DFT results

1. monoclinic InGaZnO4 in P2/m, oxygen vacancy defect, ordered cations, ground-state configuration in each charge state: r2SCAN meta-GGA (remark: not checked against measurements) lowest principal value of the elastic dipole (positive if it expands the crystal) (charge +2, Fermi level at the valence band top) 1.2 eV, middle principal value of the elastic dipole (positive if it expands the crystal) (charge +2, Fermi level at the valence band top) 6.5 eV, highest principal value of the elastic dipole (positive if it expands the crystal) (charge +2, Fermi level at the valence band top) 13.7 eV
2. gas-phase reaction BeEt2 → BeHEt + C2H4: CCSD(T)//PBE0-D3(BJ) (remark: not checked against measurements) activation enthalpy at 298 K (one step) 136.5 kJ/mol
3. hydroxyl-covered (0001) face of alpha-Al2O3 with 15.3 bridged OH groups/nm², band of the bend of OH bonded to two Al (mixed with the rock of CH3 bonded to Si; the 3rd highest in wavenumber of 3 such; 2 modes per cell) at the reacting site after the step O-H* + SiMe3Cl → O-SiMe3* + HCl, cell area 1.4 nm²: r2SCAN+rVV10 (remark: the product may have lower forms) share of the named motion in the band 62 %
4. the reaction SiFN(CH3)2* → N(CH3)2* + SiF* on Ni-terminated δ-Ni2Si(100) (axes b < a < c): rev-vdW-DF2 (remark: this method missed its lab check) activation barrier from the adsorbed reactant 1.12 eV
5. rhombohedral Ni2AuSn4 in R-3m, geometry optimized at the r²SCAN level: PBEsol + Boltzmann transport with a constant mean free path (remark: the same calculation in r2SCAN missed its lab check; the mean Hall coefficient's sign depends on the scattering that is assumed; so anisotropic that a polycrystal's value can lie far from the mean) ordinary weak-field Hall coefficient at 295 K (negative if electron-like) (field along a) -0.092 ×10⁻¹⁰ m³/C, ordinary weak-field Hall coefficient at 295 K (negative if electron-like) (field along c) 0.246 ×10⁻¹⁰ m³/C, ordinary weak-field Hall coefficient at 295 K (negative if electron-like) (averaged over directions) 0.021 ×10⁻¹⁰ m³/C
6. CH3N(CH2)NH2(ads) on Cu(111): rev-vdW-DF2 shortest bond from adsorbate C to surface Cu 2.01 Å, shortest bond from adsorbate N to surface Cu 2.10 Å, longest C-N bond length within the adsorbate 1.48 Å, N-N bond length within the adsorbate 1.45 Å
7. SiBrCl(ads) → SiCl(ads) + Br(ads) on Si-terminated Mo3Si(110): RPBE//rev-vdW-DF2 (remark: not checked against measurements) reaction energy (each species adsorbed separately) -0.10 eV
8. cyclo[CH2CH2CH2CH2CH]* → cyclo[CH2CH2CH2CHCH]* + H* on Ir(211): RPBE//rev-vdW-DF2 activation barrier from the adsorbed reactant 0.04 eV